DFT results

r2SCAN+rVV10 predicts that Zr$_{2}$O$_{3}$(CO$_{3}$) in #2 has a formation energy of -2.91 eV per atom.
r2SCAN+U gives CuMn$_{3}$O$_{4}$ in #12 a formation energy of -1.70 eV per atom.
r2SCAN gives RaAu$_{2}$S$_{2}$ in #141 a formation energy of -1.06 eV per atom.
r2SCAN gives LiTi2WN5 in Cmc21 (no spin) a formation energy of -1.16 eV per atom.
r2SCAN gives Ca$_{2}$GaSnN$_{3}$ in #14 a formation energy of -0.67 eV per atom.
r2SCAN gives Ag2ScAlO4 in P2/m a formation energy of -2.29 eV per atom.
r2SCAN+rVV10 gives La$_{3}$CuO$_{5}$ in #11 a formation energy of -3.17 eV per atom.
r2SCAN+U gives Ni$_{3}$NbO$_{6}$ in #5 a formation energy of -1.67 eV per atom.
r2SCAN predicts that CoV$_{3}$W$_{2}$Te$_{12}$ in #156 has a formation energy of -0.25 eV per atom.
r2SCAN predicts that U$_{3}$N$_{5}$ in #15 has a formation energy of -1.66 eV per atom.
r2SCAN predicts that PaMn$_{2}$GaGe in #107 has a formation energy of -0.36 eV per atom.
r2SCAN+U+rVV10 gives CoInTeO$_{5}$ in #14 a formation energy of -1.42 eV per atom.
r2SCAN predicts that barium sulphate in #180 has a formation energy of -2.39 eV per atom. As measured, BaSO4 (Pnma) has a formation enthalpy of -1465 kJ/mol (298.15 K).
r2SCAN gives BaCu3Ga5 in P21/m a formation energy of -0.30 eV per atom.
r2SCAN+U predicts that Ba$_{3}$Ni$_{2}$O$_{5}$ in #5 has a formation energy of -2.11 eV per atom.
r2SCAN+U predicts that NiPtGeO$_{5}$ in #2 has a formation energy of -1.24 eV per atom.
r2SCAN gives Mg$_{3}$HfO$_{5}$ in #12 (no spin) a formation energy of -3.12 eV per atom.
r2SCAN+rVV10 predicts that SmAlSF4 in P63/mmc has a formation energy of -3.49 eV per atom.
r2SCAN predicts that GeRuSiO$_{6}$ in #14 has a formation energy of -1.84 eV per atom.
r2SCAN predicts that AlO(NO3) in P63/m has a formation energy of -1.42 eV per atom.
r2SCAN+U gives CsFe$_{3}$V$_{2}$O$_{10}$ in #146 a formation energy of -2.00 eV per atom.
r2SCAN predicts that Co$_{3}$Ni$_{3}$Cu in #166 has a formation energy of 0.02 eV per atom.
r2SCAN predicts that Ca2Au2O3 in Ibam has a formation energy of -1.85 eV per atom.
r2SCAN predicts that SiAs$_{2}$S$_{5}$ in #14 has a formation energy of -0.39 eV per atom.